Simulation summary

| Formula | Symmetry | Method | Volume [Å³/atom] |
|---|---|---|---|
| Cr$_{2}$S$_{2}$Cl | Pnma | DFT (r2SCAN) | 19.1 |